| Formula | System | Functional | Remark | in-plane surface stress τ in the direction of the 5.18 Å cell vector (positive in tension) [N/m] | Surface stress perpendicular to the 5.18 Å cell edge (tensile positive) [N/m] | Magnitude of the shear component of the surface stress along the 5.18 Å axis [N/m] |
|---|---|---|---|---|---|---|
| slab model of the monoclinic HfO<sub>2</sub> (101) surface (P21/c, free-standing, 8 cation layers) | 3 H<sub>2</sub>O(ads) per side per cell, cell area 41 Å² | r²SCAN+rVV10 | not checked against measurements | 0.81 | -1.11 | 0.02 |